{"compound": "HfSi", "space_group": "Pnma", "system": "ideal stoichiometry", "method": "PBEsol + transition-state theory with r2SCAN vibrations", "remark": "the same calculation in r2SCAN missed its lab check on diffusion in compounds; a lower path may exist", "activation energy for net-transport (not tracer) diffusion of Hf along the a axis at 300 °C [eV]": 6.17, "log₁₀ of the a-axis Hf diffusivity for net mass transport (not the tracer diffusivity) in cm²/s at 100 °C": -83.1, "log₁₀ of the a-axis Hf diffusivity for net mass transport (not the tracer diffusivity) in cm²/s at 300 °C": -54.0, "log₁₀ of the a-axis Hf diffusivity for net mass transport (not the tracer diffusivity) in cm²/s at 400 °C": -45.9}
{"compound": "HfSi2", "space_group": "Cmcm", "system": "ideal stoichiometry", "method": "r2SCAN + transition-state theory with r2SCAN vibrations", "remark": "this method missed its lab check on diffusion in compounds; a lower path may exist", "Arrhenius activation energy of the b-axis net-transport diffusion coefficient (not the tracer one) of Hf at 300 °C [eV]": 6.27, "log₁₀ of the b-axis Hf diffusivity for net mass transport (not the tracer diffusivity) in cm²/s at 100 °C": -84.0, "log₁₀ of the b-axis Hf diffusivity for net mass transport (not the tracer diffusivity) in cm²/s at 300 °C": -54.5, "log₁₀ of the b-axis Hf diffusivity for net mass transport (not the tracer diffusivity) in cm²/s at 400 °C": -46.3, "pre-exponential D_0 for net mass transport of Hf along [010], non-tracer [cm²/s]": 4, "ΔV* for Hf diffusion ∥ b (net transport, not tracer) [atomic volumes]": 1.10}
{"compound": "Hf2Si", "space_group": "I4/mcm", "system": "ideal stoichiometry", "method": "r2SCAN + transition-state theory with r2SCAN vibrations", "remark": "this method missed its lab check on diffusion in compounds; a lower path may exist", "E_a(Hf, ⊥ c, 300 °C) for net transport, non-tracer [eV]": 5.98, "log10 of the mass-transport (not tracer) diffusion coefficient of Hf in cm²/s at 100 °C in the basal plane": -81.0, "log10 of the mass-transport (not tracer) diffusion coefficient of Hf in cm²/s at 300 °C in the basal plane": -52.8, "log10 of the mass-transport (not tracer) diffusion coefficient of Hf in cm²/s at 400 °C in the basal plane": -45.0, "basal-plane Arrhenius prefactor of the net-transport diffusivity of Hf, not tracer [cm²/s]": 0.6, "activation volume of the non-tracer, net-transport diffusivity of Hf within the ab plane [atomic volumes]": 1.19}
{"compound": "HfAl", "space_group": "Cmcm", "system": "off-stoichiometric, +0.2 at.% Al", "method": "r2SCAN + transition-state theory with r2SCAN vibrations", "remark": "this method missed its lab check on diffusion in compounds; a lower path may exist", "Arrhenius activation energy of the b-axis net-transport diffusion coefficient (not the tracer one) of Hf at 300 °C [eV]": 4.27, "log₁₀ of the b-axis Hf diffusivity for net mass transport (not the tracer diffusivity) in cm²/s at 100 °C": -60.8, "log₁₀ of the b-axis Hf diffusivity for net mass transport (not the tracer diffusivity) in cm²/s at 300 °C": -40.7, "log₁₀ of the b-axis Hf diffusivity for net mass transport (not the tracer diffusivity) in cm²/s at 400 °C": -35.1, "pre-exponential D_0 for net mass transport of Hf along [010], non-tracer [cm²/s]": 0.0007, "ΔV* for Hf diffusion ∥ b (net transport, not tracer) [atomic volumes]": 0.92}